hafnon (HfSiO₄), (100)-plane biaxial strain: +2%, cell clamped out of plane
functional: HSE06+BSE
remark: doubtful: the k-points may have missed a band edge, or a crossing of bands
Eb (lowest direct exciton): 1.025 eV

NaAuF6 [R-3]
functional: HSE06+BSE
Eb (lowest direct exciton): 3.869 eV
spectral position of the lowest-energy bright exciton: 3.376 eV

AgBC₄N₄ [P4̄3m, No. 215]
functional: HSE06+BSE
Eb (lowest direct exciton): 1.861 eV
spectral position of the lowest-energy bright exciton: 4.325 eV
n at 589 nm including e–h interaction: 1.679

TiGeO₄ [I4̄m2, No. 119], (001)-plane biaxial strain: -3%, cell clamped out of plane
functional: HSE06+BSE
Eb (lowest direct exciton): 0.439 eV
spectral position of the lowest-energy bright exciton: 4.080 eV
n at 589 nm including e–h interaction: 2.282

β-Si₃N₄, +1.5% (0001) biaxial strain
functional: HSE06+BSE
Eb (lowest direct exciton): 0.430 eV
n at 589 nm including e–h interaction: 2.064
observed: unstrained Si3N4 (β, P63/m): refractive index = 2.02 (single crystal, at 589 nm, in the basal plane, immersion); unstrained Si3N4 (γ (spinel type), Fd-3m): exciton binding energy = 0.6 eV

Rb2LiAlF6 [P-3m1], -3% biaxial strain in the (11-20) plane
functional: HSE06+BSE
Eb (lowest direct exciton): 1.639 eV
n at 589 nm including e–h interaction: 1.466

Ag2HfBr6 [P-31m]
functional: HSE06+BSE
Eb (lowest direct exciton): 1.002 eV
spectral position of the lowest-energy bright exciton: 2.613 eV

LiTlZrF6 [P312], on the lattice of LiTlTiF6
functional: HSE06+BSE
Eb (lowest direct exciton): 1.656 eV
spectral position of the lowest-energy bright exciton: 4.950 eV
n at 589 nm including e–h interaction: 1.730

BaSiF₆ [Fm3̄m, No. 225]
functional: HSE06+BSE
Eb (lowest direct exciton): 2.058 eV
n at 589 nm including e–h interaction: 1.393

Sn₂NaAgF₆ [R3, No. 146]
functional: HSE06+BSE
Eb (lowest direct exciton): 1.478 eV
spectral position of the lowest-energy bright exciton: 2.927 eV
n at 589 nm including e–h interaction: 2.008

TeP₂O₆F₂ [P3̄, No. 147], +0.5% (0001) biaxial strain
functional: HSE06+BSE
Eb (lowest direct exciton): 0.861 eV
spectral position of the lowest-energy bright exciton: 4.232 eV
n at 589 nm including e–h interaction: 1.916

AgKC₂ [P4₂/mmc, No. 131]
functional: HSE06+BSE
Eb (lowest direct exciton): 1.096 eV
spectral position of the lowest-energy bright exciton: 2.959 eV
n at 589 nm including e–h interaction: 2.158